Computed values

ωB97M-V//r²SCAN+rVV10 run on amorphous Si3N4 with 4.3 NH2 and 4.3 NH per nm², carrying the product of N-H* + MoO2(acac)2 → N-MoO2(acac)* + Hacac, reaction MoO2(acac)* + H2 → MoHO(OH)(acac)*, A = 2.33 nm² per cell (remark: not checked against measurements; its edge-sharing tetrahedra may be unusually reactive; one patch of a glass that a learned potential made; the precursor's own reaction is doubtful; the reference surface relaxed to a lower form; the slab has a lower form) finished: activation barrier from the adsorbed state = 1.66 eV, ΔE_TS (vs. separated reactants) = 1.58 eV, ΔE, separated reactants → adsorbed products = 0.41 eV
r²SCAN+rVV10 run on (0001)-oriented hexagonal La2O3 with a hydroxyl-terminated surface carrying 10.0 OH sites per nm², reaction O-H* + Ru(EtCp)2 → O-Ru(EtCp)* + EtCpH (Ru(EtCp)2 = bis(ethylcyclopentadienyl)ruthenium), A = 1.20 nm² per cell (remark: this method missed its lab check on barriers; the slab has a lower form; the surface has many forms, and lower ones may exist) finished: activation barrier from the adsorbed state = 2.30 eV, ΔE_TS (vs. separated reactants) = 1.30 eV
r²SCAN+rVV10 run on clean (110) facet of W, reaction [C2H3O2]* + WF6 → F* + [C2H3O2]WF5* at a full inhibitor layer of acetic acid (bound by AcOH → C2H3O2* + ½ H2; 7.4 per nm²), A = 1.48 nm² per cell (remark: not checked against measurements; a higher saddle may lie on the way; its electronic state is in doubt; the adsorbed precursor is ionized, so this holds only at about one per cell) finished: activation barrier from the adsorbed state = 3.03 eV
rev-vdW-DF2//r²SCAN+rVV10 run on disordered RuO2 layer on Ru(0001), with 3.8 OH per nm² (a model of ruthenium's native oxide), carrying the product of O-H* + Mo(NMe2)4 → O-Mo(NMe2)3* + HNMe2, reaction Mo(NMe2)3* + H2 → MoH(NMe2)2* + HNMe2, A = 1.57 nm² per cell (remark: not checked against measurements; its electronic state is in doubt; one patch of a glass that a learned potential made; the precursor's own reaction is doubtful) finished: activation barrier from the adsorbed state = 2.18 eV, ΔE_TS (vs. separated reactants) = 1.95 eV, ΔE, separated reactants → adsorbed products = 0.28 eV, reaction energy including product desorption, relative to the separated reactants = 1.05 eV, desorption energy of the gaseous by-product = 0.78 eV
rev-vdW-DF2//r²SCAN+rVV10 run on Mo(110)-(2×1)-O (0.5 ML, threefold hollow sites), reaction MoCl5 → MoCl4* + Cl* at a full inhibitor layer of butanethiol (bound by BuSH → C4H9S* + ½ H2; 5.0 per nm²), A = 1.82 nm² per cell (remark: not checked against measurements; from a constrained structure, not a true saddle; the adsorbed precursor is ionized, so this holds only at about one per cell) finished: activation barrier from the adsorbed state = 2.68 eV
HSE06-D3(BJ)//r²SCAN+rVV10 run on hydroxylated monoclinic ZrO2(-111), with 4.5 bridging OH per nm², carrying the product of O-H* + MoCp2H2 → O-MoH2(C5H5)* + CpH, reaction MoH2(C5H5)* + H2 → MoH3(C5H5)* + H* (with that H on an atom that held the fragment), 1.33 nm² cell (remark: not checked against measurements; a higher saddle may lie on the way; an unconfirmed saddle) finished: activation barrier from the adsorbed state = 0.55 eV, ΔE_TS (vs. separated reactants) = 0.38 eV
r²SCAN+rVV10 run on AlN(0001), with NH2 on three in four of the top Al atoms and NH3 on the rest, carrying the product of Mo(cht)(CO)3 → Mo(cht)(CO)2* + CO, reaction Mo(cht)(CO)2* + H2 → MoH(CO)2(cht·H)* (and then MoC9H10O2 leaves to the gas), 1.00 nm² cell (remark: not checked against measurements; the polar slab has an unscreened field) finished: activation barrier from the adsorbed state = 1.52 eV, ΔE_TS (vs. separated reactants) = 1.43 eV, ΔE, separated reactants → adsorbed products = 0.15 eV, reaction energy including product desorption, relative to the separated reactants = 0.83 eV, desorption energy of the gaseous by-product = 0.68 eV
rev-vdW-DF2//r²SCAN+rVV10 run on Ru(C6H6)(chd)-exposed amorphous HfO2 (6.7 OH·nm⁻²) carrying O-Ru(C6H6)(chd·H)* from reaction with O-H*, reaction Ru(C6H6)(chd·H)* + H2 → Ru(chd·H)(H2)* + C6H6 (with the co-reactant's H-H bond parted), A = 1.19 nm² per cell (remark: not checked against measurements; a lower path may exist; a structure isn't fully relaxed; one patch of a glass that a learned potential made; the saddle may be that of another motion) finished: activation barrier from the adsorbed state = 1.42 eV, ΔE_TS (vs. separated reactants) = 1.29 eV